DFT results

At the PBEsol on r²SCAN+rVV10 geometries level, the Hf_Zr point defect in Pca21-Hf0.5Zr0.5O2, located at the 90° domain wall (head-to-tail configuration, wall plane (011)) (a twin that exchanges b and c, by the operation (a,c,b), cations ordered in planes that alternate along a, charge 0, defect at (0.5, 0.5, 0) of the non-polar parent's cell, one defect per 75 Å² of wall) (remark: not checked against measurements) shows a defect binding energy at the domain wall, where positive values favor binding of -0.003 eV and a magnitude of ΔE between the domains on either side of the wall of 0.001 eV.